When the ligand transfer O* + MoF6 → O-MoF5* + F*, which hands F to a top Al atom (originally bonded to 3 O) on amorphous Al2O3 with an unpassivated surface (cell area 1.11 nm²) is calculated with r²SCAN+rVV10 (remark: a ligand has nearly transferred in the adsorbed state; one patch of a glass that a learned potential made), the ZPE correction to E_a (from the adsorbed state) is -0.03 eV and the change in zero-point energy on adsorption, before reaction is 0.07 eV. When the etch step (*O)2Si(CH3)2 + HF(g) + NH3(g) → (*O)SiF(CH3)2 + *OH + NH3(g) (HF breaking the Si-O back bond, with NH3 as the proton's relay) on amorphous SiO2 with a surface Si-CH3 density of 4.1 nm⁻² (cleavage of the 1.64 Å bond of the Si initially coordinated by O at 1.64 and 1.65 Å and C at 1.84 and 1.85 Å, cell area 1.45 nm²) is calculated with r²SCAN+rVV10 (remark: one patch of a glass that a learned potential made; one site of one small amorphous model), the barrier ZPE correction (referenced to the adsorbed initial state) is 0.07 eV, the ΔZPE (separated reactants → TS) is 0.22 eV and the change in zero-point energy on co-adsorption of the two molecules before they react is 0.16 eV.